Q: What does r2SCAN give for Al2HfV (P4/mmm)?
A: The largest spin moment within a sphere is 1.48 μB.

Task: estimate the r2SCAN result for Al5HfSc4 (P4/mmm).
Answer: largest spin moment within a sphere 0.26 μB